DFT results

Calculations on Al(CH3O)I2(ads) on Al3Ta(110) with Al termination with rev-vdW-DF2 yield a smallest bond length between Al of the adsorbate and Ta of the surface of 2.71 angstrom, a minimum Al-Al bond length between adsorbate and surface of 2.79 angstrom, a smallest bond length between O of the adsorbate and Al of the surface of 1.89 angstrom, a smallest bond length between I of the adsorbate and Al of the surface of 2.91 angstrom, a d(C–H) in the adsorbate of 1.10 angstrom and a d(Al–O) in the adsorbate of 1.85 angstrom.